DD-PBE0 on HSE06 geometries gives the (H_i + Sc_Hf) complex in ordered Hf0.5Zr0.5O2 (No. 7) (polar orthorhombic phase, Hf and Zr in alternate (001) planes, charge +1, spin 1/2, about C1 symmetry, nucleus: Sc with 7 O at 2.05 to 2.32 Å and 1 H at 2.28 Å, part of the defect, 2.15 Å from the atom with the most spin) (remark: not checked against measurements) an e²qQ/h of ⁴⁵Sc of -16.1 MHz.
PBEsol on HSE06 geometries gives the (Sc_Si + F_C) complex in 4H-silicon carbide (No. 186) (4H polytype, charge -1, spin 1/2, on the hexagonal site of Si and the quasi-cubic site of C, about Cs symmetry, nucleus: Sc with 1 F at 2.02 Å and 3 C at 2.13 to 2.17 Å, part of the defect and with the most spin) (remark: not checked against measurements) an e²qQ/h of ⁴⁵Sc of 11.6 MHz.